{"compound": "HgZn3S4", "space_group": "P-4m2", "system": "+2.4% biaxial strain in the (001) plane", "method": "Stillinger-Weber (force field)", "elastic strain energy [meV per atom]": 7.378, "average in-plane stress (σ_xx + σ_yy)/2 (tensile > 0) [GPa]": 2.421}
{"compound": "2H-carborundum", "system": "started as wurtzite", "method": "GFN1-xTB (tight binding)", "aggregate compressional wave velocity V_P [km s⁻¹]": 11.37, "transverse acoustic velocity v_T in polycrystalline form [km s⁻¹]": 6.721, "elastic Debye temperature θ_D [K]": 987.4, "experiment": "SiC (phase not stated): longitudinal speed of sound = 12.2 km/s (ceramic, average over several tests, plate impact tests), transverse speed of sound = 7.43 km/s (ultrasonic), Debye temperature = 1200 K (298 K)"}